Computed values

1. orthorhombic La4ON3 (space group Cmmm): r²SCAN C44 67.5 GPa, C55 75.0 GPa, C66 66.9 GPa
2. tetragonal La2AgSb (space group P4/mmm): r2SCAN+rVV10 avg. Bader vol. (La) 24.9 Å^3, avg. Bader vol. (Ag) 29.0 Å^3, avg. Bader vol. (Sb) 36.5 Å^3
3. rhombohedral Zr6CI12 (space group R-3): r2SCAN+rVV10 bulk modulus B0 21 GPa
4. Li2CaNiF6 (space group R3): r2SCAN+U mean Bader charge on lithium atoms 0.92 e, mean Bader charge on calcium atoms 1.68 e, mean Bader charge on nickel atoms 1.49 e, mean Bader charge on fluorine atoms -0.83 e
5. C15H15F2N3O4S (space group P-1): HSE06 theoretical VBM–CBM gap 2.91 eV
6. monoclinic AgSbH2Cl8 (space group C2/m): r2SCAN+rVV10 EFG tensor eigenvalue Vzz for H 2.28 ×10²¹ V/m², H-site field-gradient asymmetry parameter 0.03, H NQCC (absolute value) 0.158 MHz, frequency of the uppermost H NQR line 0.119 MHz
7. orthorhombic Sc3IrSi3 (space group Pnma): r²SCAN (remark: metallic, and in good metals electrons carry most of the heat) B/G 1.55, compressional wave velocity 6.62 km/s, vt 3.90 km/s, vm 4.32 km/s, θ_Debye 500 K, κph,min 1.2 W/m·K
8. InPuVCl6 (space group P-31c): r2SCAN+U+rVV10 V/N 29.6 Å3/atom
9. tetragonal Ti5RhGa2 (space group I4/mmm): r²SCAN magnetization M 0.00 Bohr magnetons per atom
10. CaSc4 (space group I4/mmm): r²SCAN D(EF) 0.49 per eV per atom
11. cubic VZn6 (space group Fm-3m): r²SCAN on-site magnetic moment m_V 1.52 Bohr magnetons
12. orthorhombic Pd5Ga6 (space group Immm): r²SCAN unscreened free-electron (Drude) plasma energy 4.91 eV, smallest principal value of unscreened ħω_p 4.50 eV, lowest bulk plasmon energy 13.47 eV, −ε′/ε″ (633 nm) 0.54, solar energy absorption of an opaque layer 34 %, visible light transmission (VLT) through a 10 nm film 29 %
13. tetragonal Co4Ni15Ga (space group P4/mmm): r²SCAN D_calc 9.18 g/cc
14. cubic Sc3TlC (space group Pm-3m): r²SCAN σ_abs/V for a small spherical nanoparticle in water at λ = 400–700 nm 11 μm²/μm³, σ_abs/V for a small spherical nanoparticle in water at λ = 700–1350 nm 3.4 μm²/μm³
15. monoclinic Ti4Cr2Ga3C3 (space group C2/c): r²SCAN magnetization M 0.00 Bohr magnetons per atom
16. tetragonal La4Ag3Sb8 (space group I-42m): r2SCAN+rVV10 mean Bader charge on lanthanum atoms 1.52 e, mean Bader charge on silver atoms -0.25 e, mean Bader charge on antimony atoms -0.66 e